Calculations on Hf4InSn (space group Cmmm, no. 65) with r2SCAN meta-GGA yield a partial DOS of Hf 5d states at EF per eV and Hf atom of 0.88, a partial DOS of In 5s states at EF per eV and In atom of 0.10, a partial DOS of In 5p states at EF per eV and In atom of 0.34, a partial DOS of Sn 5s states at EF per eV and Sn atom of 0.070 and a partial DOS of Sn 5p states at EF per eV and Sn atom of 0.16.